DFT results

We ran SevenNet-0 (machine-learned potential) on Ca2FeMoSi2 (P-4m2) (at a pressure of 6 GPa) and found that its volume is 18.2 Å³ per atom. When Ba3Bi2Sr (Immm) ((010) in-plane biaxial strain of -1.5%) is calculated with PBE, the volume is 44.2 Å³ per atom.